amorphous HfO2 surface at a coverage of 6.7 OH per nm², surface Hf atom (bonded to 7 O, and to Cl of the adsorbate; 3.3 Å below the adsorbate-free surface's top heavy atom) beside intact adsorbed SiMe2Cl2, surface concentration Γ = 0.84 nm⁻² by PBEsol ΔSCF on r2SCAN+rVV10 geometries (remark: its lab check passed, but had no case like this; one small patch, and a learned potential made the glass; at best metastable, as a reacted form is lower; a bond of the surface opens; less sure for a transition metal in a compound) -> EB(Hf 4f7/2) − EB(substrate Hf 4f7/2) 0.37 eV